Calculated properties

gaseous InO (name: indium monoxide) was studied in binary-encounter-Bethe (BEB) theory on Hartree-Fock orbitals with an ωB97M-V threshold (remark: not checked against measurements), where its total electron-impact ionization cross section at 10 eV equals 0.155 Å², its total electron-impact ionization cross section at 12 eV equals 0.544 Å², its total electron-impact ionization cross section at 15 eV equals 1.24 Å², its total electron-impact ionization cross section at 20 eV equals 2.35 Å², its total electron-impact ionization cross section at 30 eV equals 3.69 Å² and its total electron-impact ionization cross section at 50 eV equals 5.08 Å².
Tetrakis(dimethylamido)hafnium adsorbed on a full inhibitor layer of CF3COOH (bound by CF3COOH + OH* → C2O2F3* + H2O; 3.4 per nm²) on amorphous SiO2 with 4.1 OH per nm² (1.45 nm² cell) was studied in r²SCAN+rVV10 (remark: one patch of a glass that a learned potential made; the slab has a lower form), where its shortest distance from the molecule's Hf to an inhibitor's O equals 2.62 Å, its height of the precursor's Hf above the undisturbed layer's top heavy atom equals 0.1 Å and its net Bader charge of the adsorbed molecule equals 0.11 e.
dissociative ionization of gaseous NbF by electron impact to give Nb + F⁺ + 2 e⁻ was studied in PBE0-D3(BJ)//ωB97X-D3(BJ) (remark: not checked against measurements), where its thermochemical threshold energy at 0 K equals 23.12 eV.
the reaction Rh(NO)(g) → Rh(g) + NO(g) was studied in B2GP-PLYP-D3(BJ)//ωB97X-D3(BJ) (remark: not checked against measurements; a ground state's spin is unsure; an atom's spin-orbit lowering may be too small), where its bond dissociation energy at 0 K equals 3.29 eV.
Within rev-vdW-DF2, the H-transfer step from adsorbed Ru(C$_{2}$H$_{5}$) to the Ru(0001) surface, Ru(C$_{2}$H$_{5}$)* → Ru(C$_{2}$H$_{4}$)* + H* (remark: the barrier may be too low, as DFT didn't follow the whole path) is found to have a C-H distance in the transition state (breaking bond) of 1.53 Å, a magnitude of the transition state's imaginary frequency (rigid slab) of 800 cm-1, a net Bader charge on the adsorbate in the transition state of 0.07 e and a zero-point correction to the forward barrier of -0.08 eV.
Within LAK on r²SCAN geometries, an O atom (bonded to 1 In and 3 Zn; 3.20 Å from the defect) at interstitial H (charge -1; as a hydroxyl; nearest metals Zn at 2.3 Å, Zn at 2.3 Å, Zn at 2.6 Å, Zn at 2.7 Å and Zn at 2.9 Å) in indium zinc oxide (amorphous, 1 In per 5 Zn) (remark: such values missed their lab check; a learned potential made the glass; it may ionize in a larger cell; metals trap two of the electrons, and in HSE06 such forms are almost never as stable as charge +1) is found to have a quadrupole coupling C_Q of ¹⁷O of -2.72 MHz.
An O atom (bonded to 4 In; 3.58 Å from the defect) at an O vacancy (charge 0; the missing O was bonded to 1 In, 1 Ga and 1 Zn; nearest metals Ga at 1.5 Å, Zn at 1.6 Å, In at 2.1 Å, In at 3.2 Å and In at 3.4 Å) in amorphous In-Ga-Zn-O (In:Ga:Zn = 4:2:3) was studied in DFT-r2SCAN (remark: such values missed their lab check; a learned potential made the glass), where its quadrupole coupling C_Q of ¹⁷O equals 1.81 MHz and its field-gradient asymmetry η equals 0.68.
the gas-phase dissociation MoMe(CO)3 → MoMe(CO)2 + CO was studied in CCSD(T)//ωB97X-D3(BJ) (remark: not checked against measurements), where its bond dissociation energy at 0 K equals 1.58 eV.